Calculated properties

Within rev-vdW-DF2, the reaction HI* → H* + I* on Al/Rh-terminated RhAl(110) precovered with 4.9 I per nm² (lateral cell area: 1.01 nm²) (remark: a lower path, on which other bonds change too, may exist) is found to have a I-H distance in the transition state (breaking bond) of 1.88 Å, a magnitude of the transition state's imaginary frequency (rigid slab) of 443 cm-1, a net Bader charge on the adsorbate in the transition state of -0.27 e and a zero-point correction to the forward barrier of -0.08 eV. Within rev-vdW-DF2, the dissociation of adsorbed HI into adsorbed H and I on Mo(110) with 1.8 preadsorbed CH2CHCHCH2 per nm² (lateral cell area: 1.12 nm²) (remark: the layer has a lower arrangement that the search missed; the saddle is mainly another motion than the bond's breaking) is found to have a I-H distance in the transition state (breaking bond) of 1.78 Å, a magnitude of the transition state's imaginary frequency (rigid slab) of 40 cm-1, a net Bader charge on the adsorbate in the transition state of -0.21 e and a zero-point correction to the forward barrier of -0.01 eV.